## Al2TiO5 (aluminum titanate) in Cmc21, under uniaxial strain of +1% in the [010] direction
DFT (PBEsol) results
longest distance from Ti to its first shell of neighbours: 2.159 Å
mean transverse strain: -0.248 %

## Ti3CrCN3 in Cm, under uniaxial strain of -2% in the [001] direction
r2SCAN meta-GGA results
longest distance from Ti to its first shell of neighbours: 2.170 Å
mean transverse strain: 0.443 %

## BaSrZrTiO6 in Pmmm, external pressure of 2 GPa
DFT (PBE) results
longest distance from Ti to its first shell of neighbours: 2.051 Å
change in volume: -1.231 %

## TiTa in Cmmm
DFT (PBE) results
longest distance from Ti to its first shell of neighbours: 2.843 Å

## Hf4Ti3N7 in C2/m, -2% uniaxial strain along [010]
r2SCAN meta-GGA results
longest distance from Ti to its first shell of neighbours: 2.295 Å
mean transverse strain: 0.508 %

## Ti2RuIrO8 in Cmm2
DFT (PBE) results
longest distance from Ti to its first shell of neighbours: 2.035 Å

## TiPdSi2 in P21/m, external pressure of 6 GPa
DFT (PBEsol) results
longest distance from Ti to its first shell of neighbours: 2.697 Å
change in volume: -3.667 %

## ZrTiSi4 in Amm2, under uniaxial strain of -0.5% in the [010] direction
DFT (PBE) results
longest distance from Ti to its first shell of neighbours: 2.794 Å
mean transverse strain: 0.143 %

## CaSrTi2O6 in Amm2, biaxial ε_∥ = -3%, (001) plane
r2SCAN meta-GGA results
longest distance from Ti to its first shell of neighbours: 2.056 Å
strain normal to the (001) plane: 2.389 %

## Ti3PtSi4 in Pm, under uniaxial strain of +1% in the [001] direction
DFT (PBEsol) results
longest distance from Ti to its first shell of neighbours: 2.757 Å

## ZrTi4N5 in Immm, at 6 GPa
DFT (PBEsol) results
longest distance from Ti to its first shell of neighbours: 2.165 Å
change in volume: -1.978 %

## TiF2Cl2 in Cmmm, biaxial ε_∥ = +1%, (010) plane
r2SCAN+D3(BJ) results
longest distance from Ti to its first shell of neighbours: 1.962 Å
strain normal to the (010) plane: -0.209 %

## ZrTiO4 (zirconium titanate) in C2/m, biaxial ε_∥ = -1.5%, (001) plane
DFT (PBE) results
longest distance from Ti to its first shell of neighbours: 2.010 Å
strain normal to the (001) plane: 1.584 %

## Ti3VO8 in C2/m, biaxial ε_∥ = -0.75%, (100) plane
DFT (PBEsol) results
longest distance from Ti to its first shell of neighbours: 1.984 Å
strain normal to the (100) plane: 0.969 %

## Ti3MoAl8 in Amm2, under uniaxial strain of -0.75% in the [100] direction
r2SCAN meta-GGA results
longest distance from Ti to its first shell of neighbours: 3.078 Å
mean transverse strain: 0.208 %

## W2Ti2Si3Ge in Pmm2, -2% biaxial strain in the (010) plane
DFT (PBEsol) results
longest distance from Ti to its first shell of neighbours: 2.980 Å
strain normal to the (010) plane: 1.495 %